WC run on (010) orthorhombic iron tetraboride surface, film thickness 5.3 Å finished: density of states within about 0.2 eV of the Fermi energy = 0.429 states/eV per atom, spin polarization near EF = -30.64 %, maximum site-projected spin moment = 0.513 μ_B
PBEsol run on θ-Al2Cu in I4/mcm, (101) surface, 7.5 Å film finished: density of states within about 0.2 eV of the Fermi energy = 0.362 states/eV per atom
PBE run on rock-salt ZrN in Fm-3m finished: density of states within about 0.2 eV of the Fermi energy = 0.327 states/eV per atom, mean Fermi speed = 10.33 10⁵ m/s
PBEsol run on (010) CaBi2 surface in Cmcm, film thickness 8.4 Å (remark: doubtful) finished: density of states within about 0.2 eV of the Fermi energy = 0.283 states/eV per atom
r2SCAN run on ThPd2H2 in P6/mmm, (11-20) surface, 6.9 Å film finished: density of states within about 0.2 eV of the Fermi energy = 0.519 states/eV per atom
PBE run on (100) PtPdGeSi surface in Pmn2_1, film thickness 7.2 Å finished: density of states within about 0.2 eV of the Fermi energy = 0.446 states/eV per atom
PBEsol run on W in Pm-3n (remark: doubtful) finished: density of states within about 0.2 eV of the Fermi energy = 0.299 states/eV per atom
PBEsol+D3(BJ) run on (110) face-centered cubic gold surface, film thickness 7.2 Å finished: density of states within about 0.2 eV of the Fermi energy = 0.271 states/eV per atom
PBEsol run on tetragonal YC2 in I4/mmm, (100) surface, 9.1 Å film (remark: doubtful) finished: density of states within about 0.2 eV of the Fermi energy = 0.324 states/eV per atom
LDA run on hcp Pb in P63/mmc, (0001) surface, 11.7 Å film finished: density of states within about 0.2 eV of the Fermi energy = 0.504 states/eV per atom
PBEsol run on palladium (Pd), (10-10) film, approx. thickness 9 Å, Pt instead of the outermost Pd finished: density of states within about 0.2 eV of the Fermi energy = 1.502 states/eV per atom
r2SCAN run on (100) CoNi2Si6 surface in I4/mmm, film thickness 7.6 Å finished: density of states within about 0.2 eV of the Fermi energy = 0.262 states/eV per atom